Calculated properties

Compound	Symmetry	Functional	Result
Al3 Cd1 Li1 O12 Si3	P-3, trigonal	DFT (r2SCAN)	energy of formation -2.9 eV per atom
Ac1 N3 W1	Pca2_1, orthorhombic	hybrid DFT (HSE06)	volume 13 Å³ per atom
Ca4 Sb1 Te4 Y1	I4/m, tetragonal	hybrid DFT (HSE06)	computed least direct gap 1.78 eV; computed band gap with spin-orbit coupling 1.09 eV
B2 Fe2 Ga1	Cmmm, orthorhombic	DFT (r2SCAN)	bulk modulus 226 GPa